First-principles data

formula	symmetry	system	functional	remark	result
α-quartz SiO2	-	H-C pair (H_i–C_O), charge state +1	DFT (r2SCAN)	-	Bader charge of one Si atom 3.1 Å from the defect center 3.23 e; Bader charge of one O atom 3.2 Å from the defect center -1.59 e; Bader charge of one O atom 3.3 Å from the defect center -1.61 e; Bader charge of one Si atom 3.4 Å from the defect center 3.23 e
O vacancy near the amorphous Al2O3/β-Ga2O3(-201) interface	-	1.9 Å into the amorphous Al2O3 from interface 2, at a site bonded to 3 Al, Fermi level at the VBM of β-Ga2O3, against O2 molecules	HISS	one site in one model; a lower structure may be missing; not checked against measurements	defect formation energy in charge state +2 -3.65 eV
(1-100) GaN capped with SiO2	-	N atom (bonded to 1 Si at 1.79 Å and 3 Ga at 1.96 to 2.00 Å; 0.7 Å into the GaN from the interface) in a stack	PBEsol ΔSCF on HSE06 geometries	atoms' shifts narrowly missed their lab check; one small model of the interface	nitrogen 1s binding energy minus its average over the interior of the GaN 0.37 eV; initial-state N 1s binding-energy shift with respect to the average line position in the GaN interior 0.05 eV; final-state contribution to the N 1s core-level shift relative to the mean line inside the GaN 0.32 eV
Cl occupying the oxygen site in underdense a-InGaZnO4 (ρ = 4.75 g cm⁻³)	-	parent site O, CN = 3: Zn (2.06 Å), In (2.07 Å), In (2.09 Å)	HSE06 (relaxed in HSE06)	a learned potential made the glass; not checked against measurements; one site in one model; the ion has left its site, so it's more like an interstitial near a neutral vacancy	(+/-) defect level below the bottom of the conduction band 0.07 eV
aqueous-phase deprotonation reaction [W(OH)2(H2O)4]²⁺ → [W(OH)3(H2O)3]⁺ + H⁺	-	-	PBE0-D3(BJ)/SMD//B3LYP-D4 with no outer waters and a literature proton hydration energy	the same calculation in ωB97M-V/SMD missed its lab check; the method's mean absolute error on like measurements is 4.1 log units	negative base-10 logarithm of the acid dissociation constant at 25 °C -2.2
amorphous Ta2O5 with 4.7 OH per nm²	-	reaction C2H3O2* + H2O → AcOH + OH* at a full inhibitor layer of acetic acid (bound by AcOH + OH* → C2H3O2* + H2O; 3.9 per nm²), 1.27 nm² cell, gas at 10 Pa	transition-state theory on HSE06-D3(BJ)//r2SCAN+rVV10	r2SCAN+rVV10 missed its lab check on layers' densities and losses; includes a rearrangement of the surface; one patch of a glass that a learned potential made; the loss may only thin the layer; the reference surface relaxed to a lower form; the slab has a lower form	log10 of the net rate per site in s⁻¹ at 150 °C, ignoring competing reactions -1.1; log10 of the net rate per site in s⁻¹ at 250 °C, ignoring competing reactions 0.1; log10 of the net rate per site in s⁻¹ at 350 °C, ignoring competing reactions 0.9; log10 of the net rate per site in s⁻¹ at 450 °C, ignoring competing reactions 1.4
bare Mo(110) slab	-	reaction MoO2Cl2 → MoO2Cl* + Cl* at a full inhibitor layer of trimethoxy(phenyl)silane (bound by SiPh(OMe)3 → SiC9H13O3* + ½ H2; 1.3 per nm²), less one molecule per cell,, 1.54 nm² supercell, gas pressure 10 Pa	transition-state theory on optB88-vdW//r2SCAN+rVV10	not checked against measurements; an upper limit; with estimated vibrations	log10 of the fraction of impinging molecules that react at 400 °C 0.0
+2 charged peroxide defect (self-trapped holes) in amorphous indium gallium zinc oxide (In:Ga:Zn = 2:1:2)	-	on atoms up to a few Å from a valence-band-edge O atom initially bound to Zn at 1.85 and 1.90 Å and to In at 2.11 Å	DD-PBE0	a learned potential made the glass; not checked against measurements, and a related check on crystals missed; one site in one model	(2+/0) defect level below the bottom of the conduction band 1.59 eV; (2+/0) defect level above the top of the valence band 1.63 eV
CHNH2 on the (111) surface of nickel	-	-	rev-vdW-DF2	-	net QTAIM charge on the adsorbate -0.22 e; ΔΦ upon adsorption (1 adsorbate per 0.85 nm²) -0.98 eV; maximum harmonic vibrational wavenumber of the adsorbate 3387 cm-1
t-ZrO2	-	In at the Zr position (In_Zr)	DFT (r2SCAN)	-	Bader charge on In for defect charge state q = -1 2.03 e
amorphous WO3 with 4.1 OH/nm² (model of the native oxide on W)	-	reaction MoF6 → MoF5* + F*, lateral cell area: 1.46 nm²	optB88-vdW//r2SCAN+rVV10	r2SCAN+rVV10 missed its lab check on barriers; from a constrained structure, not a true saddle; one patch of a glass that a learned potential made	energy of the transition state with respect to the separated reactants -0.71 eV
diamond cubic Si	Fd-3m	Sc interstitial defect (Sc_i), total magnetic moment 0 μB for q = +3 and 1 μB for q = +2	HISS	such values missed their lab check	luminescence band width at 0 K for capture of an electron by the defect with charge +3 0.10 eV; emission FWHM at 0 K for hole capture in charge state +2 0.11 eV
gaseous ScCl	-	name: scandium monochloride	ωB97M-V//ωB97X-D3(BJ)	a ground state's spin is unsure; spin-contaminated	2S+1 (ground state) 1
unmodified β-Ga2O3(010) surface	-	reaction Ga(hfac)2* + Hhfac(g) → Ga(hfac)3* + H* (on O) at a top Ga atom (originally bonded to 3 O), lateral cell area of 1.37 nm²	HSE06-D3(BJ)//r2SCAN+rVV10	not checked against measurements; a state may be metastable; crowded by its periodic images; the surface is metastable, as it has a lower form	reaction energy ΔE for taking up the ligand -1.85 eV
pseudomorphic Ta on Pd(100)	-	-	r2SCAN+rVV10	this method missed its lab check on wetting; the slab's magnetism may be an artefact	layer 1 addition energy per atom, relative to the equilibrium bulk metal (negative: wets) 0.27 eV; ΔE per atom for adding monolayer 2 from unstrained bulk metal -0.37 eV; change in surface energy on adding the first monolayer, relative to the bulk metal 0.57 J/m2; per-atom atomization energy of the first adsorbed monolayer, to free atoms and the bare substrate 8.04 eV; energy per atom to bury the first monolayer beneath the top substrate layer -1.43 eV
gaseous GaMe3(SMe2)	-	name: (dimethyl sulfide)trimethylgallium	r2SCAN-D4//ωB97X-D3(BJ)	not checked against measurements; not a one-electron transition, so may not be a spectrum's first strong band	negative-ion vertical detachment energy (ion made up of loosely held fragments) 3.00 eV